At the DFT (r2SCAN) level, GaInCu2Se2S2 [Fmm2, No. 42] (uniaxial strain ∥ [010]: -0.75%) (remark: without LO-TO splitting) shows a top zone-centre optical mode of 329 cm-1.